First-principles data

Sc2TeSe2 (space group Fddd, no. 70) by HSE06+D3 → net magnetic moment 0.00 μB/atom